Calculated properties

TaHf2S5Se [Cm, #8], -1.5% equibiaxial strain in (001) by LDA => calculated band gap 0.00 eV
GaHF [F-43m], at 12 GPa by PBEsol => calculated band gap 0.00 eV
SnHf2GeO8 [Immm, #71], +2.4% axial strain along [100] at fixed cross-section by HSE06@PBE => calculated band gap 3.58 eV
WZrLi2O6 [R3, #146] by PBEsol => calculated band gap 3.02 eV